With GFN1-xTB (tight binding), we obtain for fluorite-type CoSi$_2$ (-2% biaxial strain in the (001) plane) a strain energy E$_s$ of 4.340 meV atom⁻¹ and an average in-plane stress (tensile positive) of -2.722 GPa. Calculations on orthorhombic ordered Mg$_{0.25}$Zn$_{0.5}$Hg$_{0.25}$Se (Pmm2) (+1% biaxial strain in the (001) plane) with MACE-MPA-0 (machine-learned potential) yield a strain energy E$_s$ of 0.793 meV atom⁻¹ and an average in-plane stress (tensile positive) of 0.480 GPa. Calculations on MgCdZnO3 (Cm) (-3% biaxial strain in the (001) plane) with SevenNet-l3i5 (machine-learned potential) yield a strain energy E$_s$ of 10.97 meV atom⁻¹ and an average in-plane stress (tensile positive) of -4.355 GPa. With GGA-PBEsol, we obtain for orthorhombic SnGe$_2$N$_4$ (Imma) (-2% biaxial strain in the (001) plane) a strain energy E$_s$ of 10.40 meV atom⁻¹ and an average in-plane stress (tensile positive) of -7.798 GPa. Calculations on orthorhombic Ru$_{11}$Pt (Pmm2) (+1.5% uniaxial strain along [100]) with GFN1-xTB (tight binding) yield a strain energy E$_s$ of 3.415 meV atom⁻¹ and a σ (uniaxial, tension positive) of 4.525 GPa. Calculations on trigonal HfTi$_2$N$_3$ (P-3m1) (-1% uniaxial strain along [0001]) with PET-OMat-S (machine-learned potential) yield a strain energy E$_s$ of 1.026 meV atom⁻¹ and a σ (uniaxial, tension positive) of -3.222 GPa. With GGA-PBE, we obtain for tetragonal Sc$_5$In$_2$N$_7$ (I4/mmm) (-1.5% uniaxial strain along [001]) a strain energy E$_s$ of 2.337 meV atom⁻¹ and a σ (uniaxial, tension positive) of -4.106 GPa. Calculations on cubic BaTiO3 (Pm-3m) (+2.4% biaxial strain in the (001) plane) with GGA-PBEsol yield a strain energy E$_s$ of 14.15 meV atom⁻¹ and an average in-plane stress (tensile positive) of 7.480 GPa. With GFN1-xTB (tight binding), we obtain for orthorhombic PbRu$_3$O$_8$ (Cmmm) (-0.5% biaxial strain in the (001) plane) a strain energy E$_s$ of 0.072 meV atom⁻¹ and an average in-plane stress (tensile positive) of -0.640 GPa. With GGA-PBEsol, we obtain for cubic RbKTiCl$_6$ (F-43m) (+1% uniaxial strain along [001]) a strain energy E$_s$ of 0.052 meV atom⁻¹ and a σ (uniaxial, tension positive) of 0.144 GPa. Calculations on trigonal SnSi$_2$CGe$_2$ (P3m1) (+2% biaxial strain in the (0001) plane) with PET-MAD-S 1.6+D3(BJ) (machine-learned potential) yield a strain energy E$_s$ of 9.497 meV atom⁻¹ and an average in-plane stress (tensile positive) of 3.829 GPa. Calculations on Fe2CoPt (Cmcm) (+4.5% shear strain between [010] and [100]) with EAM (force field) yield a strain energy E$_s$ of 9.516 meV atom⁻¹ and a shear stress component of 5.858 GPa.